Q: What does r2SCAN+rVV10 give for SnCr2Te4 (Fd-3m)?
A: The formation energy is -0.3 eV per atom.

Q: What does r2SCAN+rVV10 give for RbCsGeCl4 (I4mm)?
A: The 5p orbital population per Cs atom (occupied states) is 6.0, the barycentre of the filled part of the Cs 5p band referenced to the valence band edge Ev is -8.20 eV, the 4p orbital population per Rb atom (occupied states) is 6.0, the barycentre of the filled part of the Rb 4p band referenced to the valence band edge Ev is -10.98 eV, the 4s orbital population per Ge atom (occupied states) is 1.9 and the barycentre of the filled part of the Ge 4s band referenced to the valence band edge Ev is -6.68 eV.

Q: What does r2SCAN+rVV10 give for HgZr4S8 (R-3m)?
A: The nearest-neighbour Zr–S distance is 2.57 angstrom and the nearest-neighbour Hg–S distance is 3.31 angstrom.

Q: What does r²SCAN give for AuInP2 (C2/m)?
A: The stiffness coefficient c11 is 235 GPa, the stiffness coefficient c12 is 23.2 GPa, the stiffness coefficient c13 is 36.9 GPa, the stiffness coefficient c22 is 140 GPa, the stiffness coefficient c23 is 38.7 GPa and the stiffness coefficient c33 is 75.3 GPa.

Q: What does r²SCAN give for Y8CuAg2 (C2/m)?
A: The average Bader charge of Y is 1.02 e, the average Bader charge of Cu is -2.72 e and the average Bader charge of Ag is -2.74 e.

Q: What does r2SCAN+rVV10 give for BiSn2Ag (P4/mmm)?
A: The partial DOS of Ag 4d states at EF per eV and Ag atom is 0.064, the partial DOS of Sn 5s states at EF per eV and Sn atom is 0.087, the partial DOS of Sn 5p states at EF per eV and Sn atom is 0.49, the partial DOS of Bi 6s states at EF per eV and Bi atom is 0.024 and the partial DOS of Bi 6p states at EF per eV and Bi atom is 0.71.

Task: estimate the r²SCAN result for Au4Ir3RhLa8 (R-3m).
Answer: 5d orbital population per Ir atom (occupied states) 8.1, Ir 5d-band center vs. EF (occupied states) -2.51 eV, 5d orbital population per Au atom (occupied states) 9.6 and Au 5d-band center vs. EF (occupied states) -4.92 eV

Q: What does r²SCAN give for In4La3Ca (P4/mmm)?
A: The net magnetization is 0.1 μB per atom.

Q: What does r2SCAN+rVV10 give for NH4Be2(BO3)F2 (R3)?
A: The B quadrupolar coupling constant CQ (absolute value) is 2.57 MHz, the highest ν_NQR(B) is 1.28 MHz, the main component Vzz of the EFG tensor at O is 5.99 ×10²¹ V/m², the O quadrupolar asymmetry parameter ηQ is 0.59, the O quadrupolar coupling constant CQ (absolute value) is 3.71 MHz and the highest ν_NQR(O) is 1.05 MHz.

Q: What does r²SCAN give for BiIn3Mg4 (Pmma)?
A: The K0 is 45 GPa.

Task: estimate the r²SCAN result for GaWRh2 (P4/mmm).
Answer: ε1 at 633 nm 2.5 and imaginary permittivity ε″ at 633 nm 29

Q: What does r²SCAN give for Rh2KO4 (Pm)?
A: The degree of spin polarization of the current is 8 %.